Simulation summary

compound & symmetry & functional & volume [Å³/atom] \\
\hline
Rb2AuBi & Cmcm & DFT (r2SCAN) & 39.8 \\